r²SCAN on r²SCAN+rVV10 geometries predicts that a surface O atom (bonded to H and 2 La; accepting an H bond from O; level with the surface's top heavy atom) of hydroxylated (0001) slab of hexagonal La2O3 (OH coverage: 10.0 nm⁻²) (remark: one of several forms of this termination; the surface is metastable, as it has a lower form; a little less sure, as it converged slowly) has a q_Bader(O) with the core hole (hole charge included) of -0.82 e.
DFT (r2SCAN) predicts that the oxygen vacancy in baddeleyite-type hafnium(IV) oxide (q = +2, 3-fold coordinated O site, host O–Hf bond lengths 2.04–2.14 Å) has a Bader charge on a single O atom at 3.0 Å from the defect centre of -1.36 e, a Bader charge on a single O atom at 3.3 Å from the defect centre of -1.35 e, a Bader charge on a single Hf atom at 3.6 Å from the defect centre of 2.65 e, an average Bader charge of 2 O atoms 3.6 Å from the defect center of -1.35 e, a Bader charge on a single O atom at 4.1 Å from the defect centre of -1.32 e and a Bader charge on a single O atom at 4.2 Å from the defect centre of -1.33 e.
r²SCAN on r²SCAN+rVV10 geometries gives an O atom (bonded to 2 H, and to Ta of the surface) of intact adsorbed H2O on bare cubic TaN(100), distorted (coverage 0.65 per nm²) (remark: the thin slab distorts; the surface is metastable, as it has a lower form; at best metastable, as a reacted form is lower) a Bader effective charge of oxygen in the ground state of -1.32 e, a q_Bader(O) with the core hole (hole charge included) of -1.02 e and an extra electrons in the adsorbate's Bader volumes with the core hole relative to the ground state (overestimate of charge transfer) of 0.73.
r²SCAN on r²SCAN+rVV10 geometries gives a surface O atom (bonded to H and Si, and to B of the adsorbate; 3.3 Å below the adsorbate-free surface's top heavy atom) beside intact adsorbed BCl3 on (101) face of alpha-cristobalite SiO2 with 2.4 O-bound trimethylsilyl groups and 2.4 OH groups per square nanometre (at a coverage of 0.61/nm²) (remark: one of several forms of this termination; at best metastable, as a reacted form is lower) a Bader effective charge of oxygen in the ground state of -1.51 e and a q_Bader(O) with the core hole (hole charge included) of -0.94 e.
r²SCAN on r²SCAN+rVV10 geometries gives an O atom (in ClMoO2; bonded to Mo, and to Zr of the surface; one of 2 alike) of the adsorbed product of the step O-H* + MoO2Cl2 → O-MoO2Cl* + HCl on hydroxylated monoclinic ZrO2(-111), with 4.5 bridging OH per nm² (coverage 0.75 per nm²) (remark: the product may have lower forms) a Bader effective charge of oxygen in the ground state of -0.97 e, a q_Bader(O) with the core hole (hole charge included) of -0.64 e, an extra electrons in the adsorbate's Bader volumes with the core hole relative to the ground state (overestimate of charge transfer) of 0.37 and a difference between the highest and lowest initial-state O 1s shifts of like atoms of 0.19 eV.
r²SCAN on r²SCAN+rVV10 geometries predicts that a surface O atom (bonded to Ga, Zn and In, and to Ga of the adsorbate; 1.7 Å below the adsorbate-free surface's top heavy atom) beside intact adsorbed GaCl3 on bare amorphous InGaZnO4 substrate (at a coverage of 0.86/nm²) (remark: one small patch, and a learned potential made the glass; partly dissociated, with a bond stretched by over 18%) has a Bader effective charge of oxygen in the ground state of -1.29 e and a q_Bader(O) with the core hole (hole charge included) of -0.81 e.
r²SCAN on r²SCAN+rVV10 geometries predicts that an O atom (bonded to 2 H) of gaseous water (H2O) (molecule in isolation) has a Bader effective charge of oxygen in the ground state of -1.23 e and a q_Bader(O) with the core hole (hole charge included) of -0.86 e.
r²SCAN on r²SCAN+rVV10 geometries predicts that an O atom (bonded to C and Si) of intact adsorbed Si(OEt)4 on bare Ru(0001) (coverage 0.99 per nm²) (remark: the hole is probably overscreened in this small cell; a charge-transfer final state, so the main line may lie higher) has a q_Bader(O) with the core hole (hole charge included) of -0.81 e and an extra electrons in the adsorbate's Bader volumes with the core hole relative to the ground state (overestimate of charge transfer) of 0.54.